formula  symmetry  functional  computed electronic band gap [eV]  lab value
ZrYSb  I4/mmm, #139  GGA-PBEsol  0.00  -
NaVMoO6  Cm  HSE  4.25  -
AuLaO2  R-3m, #166  HSE  3.76  -
V2PbBaO6  I4mm, #107  r2SCAN+U  1.30  -
Au2BaO2  I41/amd, #141  HSE  2.52  -
calcite LuBO3  R-3c, #167  r2SCANh  6.73  -
Rb2PoI6  I4/m, #87  r2SCAN+rVV10  2.06  -
AlSb  I-43d  r2SCAN+rVV10  1.14  AlSb (F-43m): band gap = 1.6 eV (300 K)